Simulation summary

Within r²SCAN, an ordered alloy with F on 1 of 8 N sites in TiN [Fm-3m] (neutral Ti8N7F cell of symmetry Fm-3m, in tension along [100], other stresses relaxed) is found to have a distance between the Ti-F neighbours that the load stretches most (at 12.5% tensile strain) of 2.718 Å, a distance between the Ti-F neighbours that the load stretches most (at 15% tensile strain) of 2.797 Å and a distance between the Ti-F neighbours that the load stretches most (at 17.5% tensile strain) of 2.877 Å.